First-principles data

When the (10-12) Ga2Ca surface (P63/mmc, #194) is calculated with r2SCAN, the E_vac − E_F is 3.28 eV.